Task: estimate the r²SCAN result for La3CuGa10 (space group Pmmm, #47).
Answer: 5d-projected local density of states at the Fermi level per eV per lanthanum atom 0.64, 4f-projected local density of states at the Fermi level per eV per lanthanum atom 0.078, 3d-projected local density of states at the Fermi level per eV per copper atom 0.059, 4s-projected local density of states at the Fermi level per eV per gallium atom 0.025 and 4p-projected local density of states at the Fermi level per eV per gallium atom 0.17